DFT results

r²SCAN+rVV10 run on Sr6PbSn2Se9 (Cm) finished: net magnetic moment = 0.00 μB/atom
DFT (r2SCAN) run on AlSiCN (P3m1) finished: volume = 10.4 Å³/atom
r²SCAN+rVV10 run on Lu3In3SnTe7 (R3) finished: static dielectric constant = 27.0
r²SCAN+rVV10 run on half-Heusler YNiSb finished: mean mass of the heavier carrier = 0.68 mₑ
DFT (r2SCAN) run on Ac2Pd5Ag (I4/mmm) finished: density = 11.25 g/cm³, energy above competing phases = 69 meV/atom, cohesive energy = 4.45 eV/atom, states at Fermi level = 0.13 per eV per atom
DFT (PBE) run on Y2MgNi2 (Cmmm) finished: lowest plasma frequency of any direction = 3.41 eV, highest plasma frequency of any direction = 4.16 eV, root-mean-square Fermi velocity = 3.76 10⁵ m/s, resistivity times mean free path = 14.4 10⁻¹⁶ Ω m², resistivity times mean free path, along the best axis = 11.8 10⁻¹⁶ Ω m², resistivity times mean free path, along the worst axis = 16.7 10⁻¹⁶ Ω m²
rev-vdW-DF2 run on Y(OH)2Br (P21/m) finished: net magnetic moment = 0.00 μB/atom
DFT (LDA) run on elpasolite Cs2NaLaI6 finished: reflectance at 58.4 nm by TDDFT = 4.3 %, reflectance at 30.4 nm by TDDFT = 0.10 %, depth of absorption at 58.4 nm by TDDFT = 15.1 nm, depth of absorption at 30.4 nm by TDDFT = 168.4 nm, depth of absorption at 30.4 nm over that at 58.4 nm = 11.1
DFT (PBEsol) run on RaAu (Fm-3m) finished: logarithmic mean energy of the phonons that couple = 5.7 meV, product of λ and the phonons' mean square energy = 12 meV²
DFT (r2SCAN) run on Li2ZnZrO4 (Imm2) finished: density = 4.88 g/cm³, cohesive energy = 5.29 eV/atom
DFT (r2SCAN) run on LaCuTeSe (P21/m) finished: formation energy = -1.35 eV/atom
PBEsol, quasi-harmonic to first order run on Sc7P3 (P63mc) finished: mean linear thermal expansion at 300 K by PBEsol = 13.7 10⁻⁶/K, mean linear thermal expansion from 300 to 1000 K by PBEsol = 14.5 10⁻⁶/K, mean Grüneisen parameter at 300 K by PBEsol = 1.64, thermal pressure coefficient at 300 K by PBEsol = 3.34 MPa/K
DFT (r2SCAN) run on SrCaP2O7 (C2) finished: formation energy = -2.97 eV/atom
DFT (PBEsol) run on Th2PoO6 (Imm2) finished: density = 10.08 g/cm³
r²SCAN+rVV10 run on Lu4Nb3O12(AsO4) (P-4) finished: density = 7.79 g/cm³, cohesive energy = 6.91 eV/atom
hybrid DFT (HSE06) run on Ba2HfSnO6 (I4/mmm) finished: theoretical band gap = 5.57 eV
DFT (r2SCAN) run on anatase titanium dioxide finished: formation energy = -3.33 eV/atom; vs measured: formation enthalpy -939.7 kJ/mol (anatase, 298 K)
DFT (r2SCAN) run on MgTi2N3 (Immm) finished: density = 4.69 g/cm³, energy above competing phases = 5 meV/atom, cohesive energy = 5.94 eV/atom, states at Fermi level = 0.27 per eV per atom
DFT (r2SCAN) run on LiSbTeO6 (P312) finished: static dielectric constant = 12.2
r²SCAN+rVV10 run on sodium tetrafluoroaluminate (Cmcm) finished: net magnetic moment = 0.00 μB/atom
DFT (r2SCAN) run on LiFeSi (P21/m) finished: density = 3.71 g/cm³, cohesive energy = 3.77 eV/atom, states at Fermi level = 0.429 per eV per atom
r²SCAN+rVV10 run on Pt2GaAl3 (Pn-3m) finished: volume = 17.1 Å³/atom
DFT (r2SCAN) run on LaTc2Ga2C (P4/mmm) finished: formation energy = -0.47 eV/atom
DFT (r2SCAN) run on Ca6NiO8 (Fm-3m) finished: theoretical least direct gap = 1.62 eV